First-principles data

[DFT-r2SCAN] Ti6O(11-22) slab [P-31c], top layer 3 Ti, then O: E_surf = 2.07 J m-2
[DFT-r2SCAN] PrIrIn5 [P4/mmm], (112) surface, ending in 2 In over PrIrIn: E_surf = 0.93 J m-2
[DFT-r2SCAN] HfRu3Ga2 [P-3m1], (10-10) surface, ending in RuGa over HfRu: E_surf = 2.38 J m-2
[DFT-r2SCAN] cristobalite SiO2(100) slab [P4_12_12], top layer O, then Si: E_surf = 2.20 J m-2 [expt.: SiO2 (amorphous): mean surface energy = 0.259 J/m² (296 K, heat of solution)]
[DFT-r2SCAN] Y3As2P [P-3m1], (10-12) surface, ending in Y3As2P over Y3As2P: E_surf = 0.76 J m-2
[DFT-r2SCAN] SrGa2O4 [P21/c], (10-1) surface, ending in half a plane of Sr over 2 O: E_surf = 1.04 J m-2
[DFT-r2SCAN] Er4Pt9Al24(001) slab [P-1], top layer 3 Al, then 3 Pt: E_surf = 1.40 J m-2
[r2SCAN+rVV10] Tl2CeP2S7(10-2) slab [P2_1/c], top layer Tl, then S: E_surf = 0.19 J m-2
[DFT-r2SCAN] ScZr6In(101) slab [P4/mmm], top layer half a layer of ZrIn, then 2 Zr: E_surf = 1.79 J m-2
[DFT-r2SCAN] ordered Ta0.5Nb2.5C2(100) slab [C2/m], top layer Nb2C, then TaNbC2: E_surf = 2.35 J m-2
[DFT-r2SCAN] MgAu2 [Cmcm], (001) surface, ending in MgAu2 over MgAu2: E_surf = 1.10 J m-2
[r2SCAN+rVV10] ordered Sb2Se0.75S2.25(01-1) slab [P-1], top layer 2 S, then Se: E_surf = 0.29 J m-2
[DFT-r2SCAN] Sc3Zr2Co2(001) slab [C2/m], top layer Sc, then Co: E_surf = 1.50 J m-2
[DFT-r2SCAN] SrAg2BiF8(12-2) slab [P-1], top layer SrAg2BiF8, then SrAg2BiF8: E_surf = 0.47 J m-2
[DFT-r2SCAN] MgHfPt6(112) slab [P4/mmm], top layer MgHfPt6, then MgHfPt6: E_surf = 1.96 J m-2
[r2SCAN+U] InMoO4 [P-3m1], (10-12) surface, ending in O over O: E_surf = 0.28 J m-2